Calculated properties

uncovered (111) face of aluminum, O atom (bonded to C and Si, and to Al of the surface) of intact adsorbed Si(OEt)4, coverage 0.91 per nm² by r2SCAN+rVV10 => bond length O-C 1.48 Å, bond length O-Si 1.66 Å, bond length O-Al (to the surface) 2.27 Å, height above the adsorbate-free surface's top heavy atom 2.5 Å
hydroxylated α-cristobalite SiO2(101) (single silanols, 4.9 OH/nm²), O atom (in a molecule with no bond to the surface; bonded to C and Si; accepting an H bond from O; one of 2 alike) of intact adsorbed SiHMe(OEt)2, coverage 0.61 per nm² by r2SCAN+rVV10 => bond length O-C 1.45 Å, bond length O-Si 1.65 Å, hydrogen-bond length from H to its acceptor (accepted from O) 1.80 Å, height above the adsorbate-free surface's top heavy atom 1.6 Å